[HSE06] PbMgC2O6 (R-3) (remark: without LO-TO splitting): maximum zone-center phonon frequency (no LO-TO splitting) = 1478 cm^-1
[r²SCAN] HgHfN₂ (R-3m): E_f = -0.86 eV per atom
[PBEsol] Mg₃Ni₂Cu (Cmmm) (remark: without LO-TO splitting): maximum zone-center phonon frequency (no LO-TO splitting) = 307 cm^-1
[LDA] Sr₂Au₃Ge (R-3m): electronic density of states near the Fermi level (within about 0.2 eV) = 0.412 states/eV per atom